First-principles data

We ran PET-MAD-S 1.6 (machine-learned potential) on Pd3 Si4 [R-3m] (remark: without LO-TO splitting) and found that its highest-frequency Γ mode without LO–TO splitting is 381 cm⁻¹.

We ran r2SCAN meta-GGA on Mo1 O3 [Cmcm] ((100) biaxial strain, ε = +1.6%) and found that its theoretical energy gap is 0.3 eV. Experiment gives unstrained Mo1 O3 (Pnma) a band gap of 2.9 eV (crystalline).

We ran r2SCAN meta-GGA on Ni1 Ru1 [Pm-3m] (remark: doubtful: the cell is unstable against strain in DFT) and found that its C11 is 252.0 GPa, its C12 is 291.8 GPa and its C44 is 205.3 GPa.

When B1 Fe4 U1 [P6/mmm] is calculated with DFT-LDA (remark: doubtful: it includes the strain energy of another functional's geometry), the formation energy from the elements is -0.3 eV/atom.

We ran AM05 on Al1 Au3 [I4/mcm] (remark: doubtful: it includes the strain energy of another functional's geometry) and found that its formation energy from the elements is -0.2 eV/atom.

We ran BEEF-vdW on Co1 Pd1 Zn6 [P4/mmm] (under 20 GPa) and found that its atomic volume is 12 A^3/atom.

We ran EAM (force field) on Al3 Cu2 Pd1 [P4/mmm] ((001) biaxial strain, ε = -0.8%) (remark: doubtful: it relaxed to a cell whose proportions differ from the given one's by over 8%) and found that its strain energy is 0.556 meV per atom and its mean in-plane normal stress in the tension-positive convention is -0.710 GPa.

We ran TASK on O2 Se1 [Pmc21] ((100) biaxial strain, ε = -0.75%) and found that its 50th-percentile optical transition energy is 8.250 eV.

When Mo2 S1 Se3 [P3m1] ((0001) biaxial strain, ε = +3%) is calculated with PET-OMat-S+D3(BJ) (machine-learned potential), the strain energy is 23.14 meV per atom and the mean in-plane normal stress in the tension-positive convention is 6.247 GPa.

We ran MACE-MPA-0 (machine-learned potential) on Ni3 Os1 Pt4 [I4/mmm] and found that its atomic volume is 14 A^3/atom.

We ran GGA-PBEsol on a two-dimensional (2D) nanosheet of In1 Te1 and found that its mean in-plane stiffness (2D Young's modulus) is 43.49 N/m.

We ran DFT-LDA on Ba1 O6 Sr1 V1 Zr1 [F-43m] and found that its DOS within ~0.2 eV of EF is 0.364 states/eV per atom, its spin polarization near the Fermi level is 66.49 % and its max. atomic spin moment ms is 0.651 μB.

We ran MACE-MPA-0 (machine-learned potential) on Al4 Lu1 Nb2 [I4/mmm] and found that its atomic volume is 18 A^3/atom.

We ran SCAN on Be1 Hg3 S3 Te1 [Amm2] and found that its atomic volume is 25 A^3/atom.

When C6H3Cl2NO2 [P21/m] is calculated with r2SCAN+D4 (remark: doubtful), the mh* (harmonic average over directions) is 4.596 mₑ.

We ran r2SCAN+D3(BJ) on Al1 In1 Si2 Te6 [P312] and found that its formation energy from the elements is -0.3 eV/atom.

We ran HSE06 hybrid DFT on MgAl2SnO6 [P-3m1] and found that its theoretical minimum vertical band gap is 1.504 eV.

When B1 Pb1 Zr2 [R-3m] is calculated with HSE06 hybrid DFT (remark: doubtful: it includes the strain energy of another functional's geometry), the formation energy from the elements is -0.6 eV/atom.

When Cr1 Fe2 Si3 [Cmmm] is calculated with DFT-LDA (remark: doubtful: it relaxed to a cell whose proportions differ from the given one's by over 8%), the lowest optical-branch frequency at the BZ center (negative for an imaginary mode) is -137.4 cm⁻¹.

We ran MS0 on Al1 Co2 Mo1 [Fm-3m] (up-down-up-down spin configuration) and found that its magnetic moment per atom is 0.0 μ_B/atom.

When O6 Sc2 Sn1 Zn1 [R3] (in the unit cell of ZnIn2SnO6) is calculated with r2SCAN meta-GGA, the mh* (harmonic average over directions) is 1.926 mₑ and the 50th-percentile optical transition energy is 8.184 eV.

When Cd3 Hg2 Te6 Zn1 [Cm] is calculated with HSE06 hybrid DFT, the theoretical energy gap is 1.0 eV.

When Sr4GeSeI2 [P2/m] is calculated with r2SCAN meta-GGA, the unit-cell parameter a is 8.006 Å, the cell parameter along the b axis is 4.655 Å, the cell parameter along the c axis is 8.341 Å, the crystal density is 4.267 g cm⁻³, the mean nearest-neighbour distance is 3.183 Å and the ∠(a, c) of the conventional cell is 108.8 degrees.

We ran MS1 on Mo2 Nb4 Ta3 [P-3m1] (in the unit cell of Nb4W3Mo2) and found that its theoretical energy gap is 0.0 eV.